Calculated properties

r2SCAN predicts that an In atom (with a share of the trapped electrons; neighbours O at 2.28 and 2.30 Å; nearest metal Zn at 3.41 Å; 3.56 Å from the defect) at interstitial H (charge -1; as a hydroxyl; nearest metals Ga at 2.3 Å, In at 2.6 Å, Zn at 3.0 Å, Ga at 3.1 Å and In at 3.1 Å) in low-density amorphous InGaZnO₄ (4.75 g/cm³) (remark: not checked against measurements; a learned potential made the glass; metals trap two of the electrons, and in HSE06 such forms are almost never as stable as charge +1; without the cell's charged background, about 0.2 eV higher per unit of positive charge; with the core hole its sign may differ) has an In 1s BE shift (initial state only) vs. mean In BE of the defect-free film of 0.08 eV and an initial-state indium 1s core-electron binding energy minus that of the same atom without the defect of -0.42 eV.
r2SCAN gives an In atom (bonded to 6 O; 3.68 Å from the defect) at an O vacancy (charge +2; the missing O was bonded to 2 In, 1 Ga and 1 Zn; nearest metals Zn at 2.2 Å, Ga at 2.4 Å, In at 2.4 Å, In at 2.6 Å and Zn at 3.5 Å) in amorphous 2:1:1 indium-gallium-zinc oxide (remark: not checked against measurements; a learned potential made the glass; without the cell's charged background, about 0.2 eV higher per unit of positive charge; with the core hole its sign may differ) an In 1s BE shift (initial state only) vs. mean In BE of the defect-free film of -0.11 eV and an initial-state indium 1s core-electron binding energy minus that of the same atom without the defect of 0.18 eV.